Compound	Space group	Case	Theory	Remark	Result	measured
rhombohedral Sb2Te3	R-3c	uniaxial strain ∥ [1-100]: -2%	hybrid DFT (HSE06)	-	computed band-gap energy 0.88 eV	unstrained Sb2Te3 (rhombohedral, R-3m): band gap = 0.3 eV
cubic LiLuNiPb	F-43m	-	HISS	-	electron effective mass 0.46 m0	-
trigonal FeCoRuGe	P3m1	P3m1 ordering, 67% unlike pairs	N12	doubtful: it includes the strain energy of another functional's geometry	E_rel (reference: P3m1 ordering, 33% unlike pairs) -4.272 meV atom⁻¹	-
PbGeO3	Pmmn	-	rev-vdW-DF2	-	electron effective mass 0.42 m0	-
orthorhombic BaCuSO	Pmmm	uniaxial strain ∥ [001]: +1.5%	DFT (r2SCAN)	-	maximum first-shell bond length around sulfur 2.172 angstrom	-
Ta3NbW2C3	P3m1	-	RPA@r2SCAN	-	E_form -0.48 eV atom⁻¹	-
BaSP2O8	C2/m	-	AM05	-	mean atomic volume 13.4 Å³/atom	-
orthorhombic LuGaO3	Imma	at the lattice parameters of LaGaO3	DFT (r2SCAN)	-	average nearest-neighbour interatomic distance 2.079 angstrom; mean bond length between the Lu site and its 5 nearest neighbours 2.296 angstrom	-
trigonal Pb2BO3Br	P321	-	MACE-MPA-0 (machine-learned potential)	-	mean atomic volume 21.1 Å³/atom	-
hexagonal TlCuSe	P63/mmc	-	BEEF-vdW	doubtful: the gap is so narrow that the bands may be crossed or inverted	computed Eg (direct) 0.074 eV	-
orthorhombic WZrS4	Cmm2	-	GFN1-xTB (tight binding)	doubtful: it relaxed to a cell whose proportions differ from the given one's by over 8%	mean atomic volume 19.2 Å³/atom	-
YRu3AlSn	P63/mmc	-	hybrid DFT (HSE06)	-	computed band-gap energy 0.00 eV	-
tetragonal Na2ScRuO6	P4/mmm	P4/mmm ordering, 67% unlike pairs	PET-OMat-S (machine-learned potential)	-	mean atomic volume 12.5 Å³/atom	-
orthorhombic Cs2Rh2NiS4	Cmme	biaxially strained by -2.4% in the (001) plane	PET-OMAD-S (machine-learned potential)	-	mean atomic volume 23.4 Å³/atom	-
rhombohedral PbSi8C	R3m	-	DFT (PBEsol)	-	mean atomic volume 19.5 Å³/atom	-
tetragonal Sr3Al	P4/mmm	-	vdW-DF3-opt2	doubtful: it includes the strain energy of another functional's geometry	E_form -0.07 eV atom⁻¹	-